We ran DFT (PBEsol) on Al₄PAs₂Sb in R3m (uniaxial strain ε = +0.5% along [0001]) and found that its calculated VBM–CBM gap is 0.32 eV.
We ran DFT (PBE) on WNbO₄ in Pmmm (in the WIrO₄ lattice) and found that its calculated VBM–CBM gap is 0.00 eV.
When Zr₇P₄O₈ in P1̄ is calculated with PBE0@PBE, the calculated VBM–CBM gap is 2.01 eV.
When TaAg in P4/nmm (in the ZrAg lattice) is calculated with DFT (r2SCAN), the calculated VBM–CBM gap is 0.00 eV.
We ran rVV10 on molysite (FeCl₃) in R3̄ (+3% strain along [112̄0], no Poisson relaxation) (remark: not the ground state) and found that its calculated VBM–CBM gap is 0.35 eV.
We ran DFT (PBEsol) on HfZr₂TiO₈ in P4̄2m (under 2.5 GPa) and found that its calculated VBM–CBM gap is 3.41 eV.
We ran SCAN on WTeO6 in P4/mmm and found that its calculated VBM–CBM gap is 0.00 eV.
When LiAg₇O₄ in R3̄m is calculated with DFT (PBE), the calculated VBM–CBM gap is 0.45 eV.
When Au4GaPb in R3 (at 12 GPa) is calculated with RPBE, the calculated VBM–CBM gap is 0.00 eV.
We ran DFT (r2SCAN) on BaSrHfPbO₆ in Pmm2 (in the BaSrHfTiO₆ lattice) and found that its calculated VBM–CBM gap is 2.99 eV.
When Na₂BiSbO₆ in R3 (+2% biaxial strain in (0001), no Poisson relaxation) is calculated with DFT (PBE), the calculated VBM–CBM gap is 1.23 eV.
When K₂Sn₂Se₅ in C2/c ((010) plane strained biaxially by -1%) is calculated with DFT (PBEsol), the calculated VBM–CBM gap is 0.91 eV.
When Zn₂SnGeO₆ in R3 ((0001) plane strained biaxially by +2%) is calculated with DFT (LDA), the calculated VBM–CBM gap is 0.84 eV.
When Pb2ZrSnO6 in Fm-3m is calculated with HSE06@PBE, the calculated VBM–CBM gap is 3.67 eV.
When BaSrHf₂O₆ in P4/mmm is calculated with DFT (LDA), the calculated VBM–CBM gap is 3.59 eV.
When PdTeSe in P3m1 is calculated with rSCAN, the calculated VBM–CBM gap is 0.00 eV.
We ran optB88-vdW on CsCl-type CdAg (in the MgAg lattice) and found that its calculated VBM–CBM gap is 0.00 eV. Experiment gives unstrained CdAg (Pm-3m) a band gap of 0 eV (metallic, no gap).
We ran r2SCAN+D3(BJ) on CsAuAgCl₃ in Ama2 ((001) plane strained biaxially by +3.6%) and found that its calculated VBM–CBM gap is 2.45 eV.
We ran HSE06@PBE on SiAsCl in Ima2 (under 1 GPa) and found that its calculated VBM–CBM gap is 1.51 eV.
When CdS in P6₃mc is calculated with DFT (r2SCAN), the calculated VBM–CBM gap is 1.55 eV. When CdS (zincblende, F-43m) is measured, the band gap is 2.53 eV (0 K, direct).
When BaZnSe2 in P3m1 (at 2 GPa) is calculated with r2SCAN+rVV10, the calculated VBM–CBM gap is 0.94 eV.
We ran PBE0 on AgCu3O2 in Cmce and found that its calculated VBM–CBM gap is 2.60 eV.
We ran DFT (r2SCAN) on NaTlTe₂ in I4̄m2 and found that its calculated VBM–CBM gap is 0.00 eV.
We ran HSE06@PBE on Li2TaNbO6 in R3 (+1.5% biaxial strain in the (11-20) plane) and found that its calculated VBM–CBM gap is 5.35 eV.